Relaxed structures from a DFT study of Al on Ge's site next to a vacancy of O in GeO2 (P3121)

They can include metastable forms, forms that only their symmetry keeps from distorting, and reference structures, such as a clean host or a free molecule. Many lattices were held, and may come from another functional. Learned potentials proposed many of the starting structures, and made any amorphous part.

A supercell with the defect (1 Al, 41 Ge and 83 O atoms, net moment 1 μB), relaxed in HSE06:
125
Lattice="-2.4936 4.3191 -11.3491 12.4682 -4.3191 0 -9.9746 -8.6383 0" pbc="T T T"
Ge -3.583 -6.27 -11.322
Ge 3.885 -1.958 -11.338
Ge -1.134 -1.946 -11.34
Ge -3.53 2.372 -11.346
O -9.276 -4.807 -10.917
O -4.192 -4.729 -10.799
O 0.747 -4.744 -10.844
O 8.138 -0.456 -10.845
O -6.706 -0.412 -10.82
O -1.76 -0.411 -10.828
O 3.265 -0.42 -10.822
O 1.256 -7.363 -10.015
O -3.783 -7.347 -9.968
O -6.254 -3.032 -9.996
O -1.271 -3.022 -9.972
O 3.73 -3.026 -9.967
O -3.78 1.299 -9.954
O 1.266 1.308 -9.964
Ge -10.193 -4.358 -9.509
Ge -5.226 -4.325 -9.456
Ge -0.251 -4.337 -9.475
Ge 4.749 -4.338 -9.462
Ge -2.757 -0.012 -9.454
Ge 7.186 -0.041 -9.45
Ge 2.272 -0.005 -9.449
O -1.27 -5.644 -8.953
O 3.716 -5.643 -8.964
O -1.267 2.988 -8.994
O -6.249 -5.63 -8.944
O -3.773 -1.323 -8.943
O 1.265 -1.323 -8.932
O 6.129 -1.293 -8.854
O -1.781 -8.259 -8.093
O -9.194 -3.945 -8.141
O -4.275 -3.9 -8.056
O 0.761 -3.929 -8.115
O 5.72 -3.938 -8.07
O -1.76 0.401 -8.082
O 3.25 0.405 -8.064
Ge -6.122 -6.682 -7.562
Ge -1.15 -6.724 -7.589
Ge 3.844 -6.714 -7.597
Ge -3.643 -2.363 -7.553
Ge 1.345 -2.393 -7.564
Ge -1.149 1.95 -7.592
Ge 6.314 -2.402 -7.522
O 0.49 -7.027 -7.098
O -6.988 -2.606 -7.051
O 0.492 1.736 -7.065
O -4.487 -6.914 -7.029
O 2.961 -2.658 -6.951
O -2.009 -2.605 -7.027
O 7.962 -2.612 -7.026
O 0.49 -10.336 -6.228
O -1.985 -6.052 -6.214
O 2.971 -6.073 -6.233
O -6.989 -6.007 -6.208
O -4.509 -1.661 -6.207
O 0.49 -1.719 -6.21
O 5.472 -1.861 -6.082
Ge 1.32 -6.31 -5.745
Ge -8.633 -6.234 -5.7
Ge -3.623 -6.243 -5.673
Ge 6.323 -6.239 -5.694
Ge -1.141 -1.961 -5.657
Ge 8.837 -1.943 -5.674
Ge 3.805 -1.923 -5.629
O 0.61 -4.786 -5.34
O -1.769 -9.046 -5.161
O 3.211 -9.017 -5.181
O -4.231 -4.695 -5.165
O 5.641 -4.705 -5.189
O -1.745 -0.413 -5.153
O 3.319 -0.34 -5.16
O -8.761 -7.293 -4.322
O -3.758 -7.302 -4.294
O 1.216 -7.304 -4.312
O -6.238 -2.95 -4.295
O -1.255 -3.032 -4.296
O 8.722 -3.002 -4.296
O 3.608 -3.008 -4.149
Ge -2.737 -8.608 -3.779
Ge 2.239 -8.607 -3.792
Ge -0.207 -4.353 -3.844
Ge -5.207 -4.26 -3.786
Ge 9.75 -4.304 -3.773
Ge 2.265 0.07 -3.799
Ge 4.794 -4.324 -3.73
O 1.224 -9.909 -3.252
O -1.271 -5.598 -3.251
O -6.246 -5.549 -3.268
O 1.433 -1.348 -3.34
O 3.73 -5.573 -3.194
O 8.73 -5.599 -3.233
O 6.211 -1.268 -3.24
Al 2.202 -2.776 -2.785
O 1.024 -4.012 -2.704
O -1.731 -8.21 -2.415
O 3.255 -8.206 -2.433
O -6.695 -8.149 -2.447
O -4.219 -3.875 -2.409
O 5.845 -3.876 -2.437
O 10.756 -3.885 -2.416
Ge 1.386 -10.985 -1.889
Ge -1.108 -6.671 -1.895
Ge 3.864 -6.691 -1.853
Ge -6.084 -6.625 -1.907
Ge -3.565 -2.355 -1.868
Ge 6.41 -2.324 -1.866
O 3.034 -11.233 -1.394
O -4.445 -6.877 -1.392
O 0.53 -6.923 -1.374
O 5.513 -6.915 -1.364
O 3.167 -2.749 -1.392
O -1.93 -2.628 -1.361
O 8.057 -2.562 -1.382
O 0.556 -10.361 -0.488
O -4.404 -10.347 -0.474
O 3.016 -6.058 -0.476
O -6.942 -6.001 -0.522
O -1.949 -6.044 -0.502
O 8.02 -6.045 -0.498
Ge 3.887 -10.589 -0.016
Ge -3.594 -6.266 -0.001
Ge 3.899 -2.011 -0.043
